Calculations on Li1 Sb1 Se2 (space group I41/amd) ((100)-plane biaxial strain: +1.5%) with DFT (r2SCAN) (remark: doubtful) yield a longest Se bond length in the first coordination shell of 2.991 Å.
Calculations on Nb1 Se8 W3 (space group Imm2) ((010)-plane biaxial strain: +1%) with PBE+D3(BJ) yield a longest Se bond length in the first coordination shell of 2.591 Å and an ε_⊥ (normal to the (010) plane) of -0.348 %.
Calculations on Bi1 Sb1 Se3 (space group Cm) (pressurized to 1.5 GPa) with PBE+D3(BJ) yield a longest Se bond length in the first coordination shell of 3.080 Å and a ΔV/V_0 of -4.269 %.
Calculations on Ge1 Sc2 Se1 Te3 (space group Imm2) ((001)-plane biaxial strain: -3.6%) with DFT-PBE yield a longest Se bond length in the first coordination shell of 2.826 Å and an ε_⊥ (normal to the (001) plane) of 2.823 %.
Calculations on Cd4 S4 Se1 Zn1 (space group Cm) (+2.4% [010] uniaxial strain) with DFT-PBEsol yield a longest Se bond length in the first coordination shell of 2.617 Å and a mean transverse strain ε_trans of -0.841 %.
Calculations on Mo2S3Se (space group P21/m) (+0.5% uniaxial strain along [010]) with PBE+D3(BJ) yield a longest Se bond length in the first coordination shell of 2.523 Å and a mean transverse strain ε_trans of -0.092 %.
Calculations on Cd4 S2 Se1 Te1 (space group Pmm2) (pressurized to 4.5 GPa) with rev-vdW-DF2 yield a longest Se bond length in the first coordination shell of 2.753 Å and a ΔV/V_0 of -9.822 %.
With DFT (LDA), we obtain for FeCr2Se4 (space group C2/m) (-3% biaxial strain in the (010) plane) a longest Se bond length in the first coordination shell of 2.491 Å and an ε_⊥ (normal to the (010) plane) of 2.991 %.
Calculations on Ge1 N4 O1 Se1 Si3 (space group P1) with DFT (r2SCAN) yield a longest Se bond length in the first coordination shell of 2.277 Å.
Calculations on S1 Se3 Te1 Zn5 (space group Imm2) ((001)-plane biaxial strain: +3%) with DFT-PBEsol yield a longest Se bond length in the first coordination shell of 2.472 Å and an ε_⊥ (normal to the (001) plane) of -3.715 %.
Calculations on Bi2Se3 (space group Pnma) (-1.6% biaxial strain in the (010) plane) with PBE+D3(BJ) yield a longest Se bond length in the first coordination shell of 3.097 Å and an ε_⊥ (normal to the (010) plane) of 1.215 %.
Calculations on Li4 O8 Se1 Te1 (space group Amm2) ((001)-plane biaxial strain: +3%) with DFT-PBEsol yield a longest Se bond length in the first coordination shell of 1.677 Å and an ε_⊥ (normal to the (001) plane) of -2.389 %.